Calculations on one B atom captured by the N monovacancy in hexagonal tantalum mononitride in P-62m, #189 (B coordinated by 5 Ta, vacancy formation energy included, referenced to α-rhombohedral B and elemental N) with r2SCAN (remark: not checked against measurements) yield a solution energy (without zero-point energy) of 2.38 eV.
With r2SCAN+rVV10, we obtain for GaN(0001) with OH on three of every four top Ga atoms and H₂O on the fourth, with adsorbed NO (not dissociated, surface concentration 0.95E14 cm-2) (remark: the slab has an unscreened polarization field; the surface is metastable, as it has a lower form) a net Bader charge on the adsorbate of -0.02 e, a vacuum level shift on adsorption of 0.00 eV and a magnitude of the adsorbate's Hirshfeld spin moment of 0.96 μB.
With r2SCAN+rVV10, we obtain for an unsupported (101) nanosheet comprising 8 cationic layers of orthorhombic Pca21-ZrO₂ (c as the polar axis, 1×2 slab, 1 O²⁻ removed from the negative side and placed on the positive side in each 74 Å² cell) (remark: not checked against measurements) a change from the bulk in the spacing between cation layers 1 and 2 (counted from the polarization's positive face) of -11.8 %, a change from the bulk in the spacing between cation layers 2 and 3 (counted from the polarization's positive face) of 5.0 %, a change from the bulk in the spacing between cation layers 3 and 4 (counted from the polarization's positive face) of -4.0 %, a change from the bulk in the spacing between cation layers 4 and 5 (counted from the polarization's positive face) of 0.0 % and a change from the bulk in the spacing between cation layers 5 and 6 (counted from the polarization's positive face) of -0.1 %.
Calculations on AlI₃* dissociation into AlI₂* and I* on Al-terminated Al₃Ti(110) with 15.0 preadsorbed F atoms per nm² (surface cell area 1.4 nm²) with harmonic transition-state theory on r2SCAN+rVV10//rev-vdW-DF2 (remark: the same calculation in rev-vdW-DF2 missed its lab check on clean surfaces' barriers; the layer has a lower arrangement that the search missed; the surface itself rearranges; the layer rearranges into a higher form than its reference, and a lower one may exist; may include a further rebuilding of the surface; any barrier to entering the layer is left out; only an estimate, as no saddle converged; may be too fast, as any rise to the separated fragments isn't counted) yield a log10 of the reaction probability per collision from the gas (300 °C, if the layer doesn't block it) of -5.8.
Calculations on a Bi substitutional on Se in orthorhombic germanium monoselenide with HSE06 (remark: may be too deep; spin-orbit coupling matters here, and is left out; a charge may not be stable; not checked against measurements) yield a transition level above valence band (+1/0) of 0.23 eV, a transition level below conduction band (+1/0) of 1.13 eV, a transition level above valence band (0/-1) of 0.42 eV and a transition level below conduction band (0/-1) of 0.95 eV.
With r2SCAN, we obtain for an O atom (bonded to 1 In and 3 Zn; 2.94 Å from the defect) at an O vacancy (charge 0; the missing O was bonded to 1 In, 1 Ga and 2 Zn; nearest metals Ga at 1.5 Å, Zn at 1.7 Å, Zn at 2.1 Å, In at 2.4 Å and Zn at 3.4 Å) in amorphous oxide with a metal composition of In:Ga:Zn = 4:2:3 (remark: such values missed their lab check; a learned potential made the glass) a quadrupole coupling C_Q of ¹⁷O of 2.12 MHz and a field-gradient asymmetry η of 0.33.
Calculations on an O atom (bonded to 2 In and 2 Zn; 3.04 Å from the defect) at an O vacancy (charge 0; the missing O was bonded to 4 Zn; nearest metals Zn at 1.6 Å, Zn at 1.8 Å, Zn at 1.8 Å, Zn at 2.2 Å and Zn at 2.7 Å) in amorphous indium zinc oxide with an atomic In:Zn ratio of 1:5 with HSE06 on r2SCAN geometries (remark: such values missed their lab check; a learned potential made the glass; it may ionize in a larger cell) yield a quadrupole coupling C_Q of ¹⁷O of 2.53 MHz.
Calculations on Au on Si's site next to Ga on Si's site in diamond cubic Si in Fd-3m (net spin 2 μB at charge 0 and 1 μB at charge -1) with HSE06 (remark: the spin is unsure; such values missed their lab check) yield a relaxation energy (charge 0, from the geometry of charge -1) of 0.15 eV, a Huang Rhys factor (charge 0, from the geometry of charge -1) of 9.9, an effective phonon energy (charge 0, along the 0/-1 configuration coordinate) of 15 meV, a relaxation energy (charge -1, from the geometry of charge 0) of 0.14 eV, a Huang Rhys factor (charge -1, from the geometry of charge 0) of 9.9 and an effective phonon energy (charge -1, along the 0/-1 configuration coordinate) of 15 meV.
With r2SCAN+rVV10, we obtain for the reaction OH* + EtOH → OEt* + H2O (surface group's replacement) on hydroxylated rutile SnO₂ (110) surface with terminal and bridging OH densities of 4.7 and 4.7 nm⁻² respectively (1.29 nm² surface cell) (remark: sensitive to the slab's thickness) a length of the new Sn-O bond in the product of 2.01 Å and a length of the new H-O bond in the product of 1.00 Å.
Calculations on polar o-HfO₂ co-doped on the cation sublattice with Sr (3.12%) and W (3.12%) (zero stress, single Hf₃₀SrWO₆₄ SQS cell, homogeneous polarization switching with polar and spacer layers interchanged) with HSE06 on r2SCAN+rVV10 geometries (remark: another path to the same state is lower) yield a computed band gap (at the transition state) of 4.38 eV.
With RPBE//rev-vdW-DF2, we obtain for the reaction NiCp2(g) + SiH2I2(g) → NiSi(s) + 2 CpH(g) + I2(g) (remark: this method missed its lab check, putting depositions too far uphill) an electronic reaction energy of -0.59 eV, a reaction free energy with each gas at 1 bar (200 °C) of -1.06 eV, a reaction free energy with each gas at 1 bar (300 °C) of -1.18 eV and a reaction free energy with each gas at 1 bar (400 °C) of -1.29 eV.
Calculations on an I atom (in I3Ti; bonded to Ti, and to 3 W of the surface; one of 2 alike) of reacted TiI4 (split into I3Ti (on W) and I (on W)) on clean W(110) surface (0.88 nm⁻² coverage) with PBEsol ΔSCF on r2SCAN+rVV10 geometries (remark: not checked against measurements; other products may be lower) yield a core-level I 3d5/2 binding-energy shift (relative to I bonded to Ti in gaseous titanium tetraiodide, after adding the adsorbate-free surface's work function) of -0.79 eV.